Calculated properties

According to DFT (r2SCAN), a bismuth substitutional on indium (Bi<sub>In</sub>) in cubic indium(III) phosphide [F-43m] (uncharged) has a Bi–P distance to the 4 nearest P neighbors of 2.76 Å and a Bi–P bond-stretching force constant (4 nearest P neighbours) of 4.5 eV/Å².